At the HSE06 level, the (11-20) surface of MgHg2STe2 (space group P3m1) (8.9 Å film) shows an ionization potential of 5.9 eV.